Simulation summary

At the r²SCAN level, a (001) slab of tetragonal lanthanum fluorosulfide (space group P4/nmm) shows a specific surface energy of 0.6 J/m². At the r2SCAN+U level, the (201) surface of Mg7NiO8 (space group P4/mmm) shows a specific surface energy of 1.5 J/m². According to r2SCAN+rVV10, trigonal RbSr₂NCl₂ (space group P3̄m1) has a net magnetization of 0.0 μB/atom. According to r²SCAN, hexagonal Ta₂CN (space group P6₃/mmc) has a density ρ of 14.51 g/cm3, an energy relative to competing phases of 116 meV atom⁻¹, a cohesive energy of 7.99 eV atom⁻¹ and a total DOS at the Fermi energy of 0.25 per eV per atom. At the r²SCAN level, ThNiCu2 (space group R-3m) shows a bulk modulus B_0 of 128 GPa. At the HSEsol level, Mg4Cd4Zn7GeSe16 (space group I-4) shows a ΔE_f of -0.9 eV atom⁻¹. According to r²SCAN, orthorhombic ordered Ta₂.₅Nb₀.₅Ir₂PtAl₂Sb (space group Amm2) has a ΔE_f of -0.5 eV atom⁻¹. At the r²SCAN level, monoclinic nickel palladium telluride (NiPd₂Te₂) (space group C2) shows a ΔE_f of -0.3 eV atom⁻¹. At the r²SCAN level, triclinic NaYMnWO₆ (space group P1̄) shows a modulus of rigidity (G) of 69 GPa and a Young's modulus (Y) of 178 GPa. At the r²SCAN level, a (201̄) slab of monoclinic hafnium nitride (Hf₂₆N₃₅) (space group C2/m) shows a work function of 5.7 eV. According to r2SCAN+rVV10, monoclinic (H₃O)Ti₂O₃(HF)F₃·2H₂O (space group P2₁) (nonmagnetic calculation) has a ΔE_f of -2.0 eV atom⁻¹. At the r2SCAN+D4 level, trigonal bismuth selenide (Bi₂₀Se₃) (space group P3̄m1) shows a ΔE_f of -0.1 eV atom⁻¹.